PBE run on AgBiS2 in R-3m, (11-20) surface, 6.1 Å film finished: electron work function = 4.52 eV
LDA run on (101̄0)-oriented zirconium(III) nitride surface in #194, 8.2-Å-thick slab finished: electron work function = 3.61 eV [expt.: ZrN (Fm-3m): work function = 3.9 eV]
PBEsol run on (001)-oriented iron trigallide surface in #136, 13.2-Å-thick slab (remark: doubtful) finished: electron work function = 4.55 eV
PBE run on (001)-oriented Cu5 Mn1 surface in #10, 19.0-Å-thick slab finished: electron work function = 4.62 eV
LDA run on Ru, (0001) film, about 9 Å thick, with Pt for the outermost Ru finished: electron work function = 5.79 eV
PBE run on Cu2 Ni1, (111) surface slab, t ≈ 13 Å, outermost Cu atoms replaced with Ta finished: electron work function = 3.93 eV
PBE run on (010)-oriented Mo1 Nb1 surface in #65, 13.8-Å-thick slab finished: electron work function = 4.49 eV
PBE run on (100)-oriented Bi1 Fe1 I1 surface in #31, 9.3-Å-thick slab finished: electron work function = 4.17 eV
optB88-vdW run on (110)-oriented Ir1 Pt3 surface in #123, 4.0-Å-thick slab finished: electron work function = 6.01 eV
PBE run on (100)-oriented As2 K2 Pd1 surface in #63, 9.9-Å-thick slab finished: electron work function = 2.89 eV
revPBE run on C49 TiSi2 in Cmcm, (001) surface, 3.6 Å film finished: electron work function = 4.21 eV [expt.: TiSi2 (Fddd): work function = 3.95 eV]
r²SCAN run on (001)-oriented copper surface, 14.3-Å-thick slab finished: electron work function = 4.56 eV [expt.: work function = 4.59 eV (fcc, single crystal, (001) face)]